compound & case & functional & remark & net Ru growth per cycle at 400 °C [atoms/nm²] \\
\hline
Ru thermal ALD on the Ru(10-11) surface with sequential Ru(cymene)(chd), O2 and H2 pulses & doses: 10 Pa for 2 s then 100 Pa for 10 s then 100 Pa for 10 s, with 5 s purges, chd: 1,3-cyclohexadiene, cymene: p-cymene & a mean-field microkinetic model on RPBE//rev-vdW-DF2 (worse than guessing on published processes) & this model missed its lab check; the model has no sink for the precursor's carbon, so any that stays limits growth; saturation is unsure, as dense layers rebuild the surface; etching; that may be false, as this functional puts deposition too far uphill; etching may be this functional's error & -0.61 \\